Simulation summary

Task: estimate the r²SCAN+rVV10 result for a surface Co atom (bonded to H and 9 Co; level with the adsorbate-free surface's top heavy atom; one of 2 alike) beside reacted SiHCl3 (split into Cl2Si (on Co), H (on Co) and Cl (on Co)) on bare Co(0001) (coverage 1.19 per nm²) (remark: other products may be lower).
Answer: d(Co–H) 1.82 Å, smallest bond length d(Co–Co) 2.40 Å and maximum bond distance r_max(Co–Co) 2.51 Å